Simulation summary

BaAuIn5 in P4/mmm was studied in AM05, where its calculated E_gap equals 0.00 eV. Within DFT (r2SCAN), Hf2S in P63/mmc (-0.75% biaxial strain in the (0001) plane) is found to have a calculated E_gap of 0.00 eV. Within HSE12s, YZrSb in P4/nmm is found to have a calculated E_gap of 0.00 eV. Within optB86b-vdW, MgLu2HfO6 in R-3 is found to have a calculated E_gap of 4.36 eV.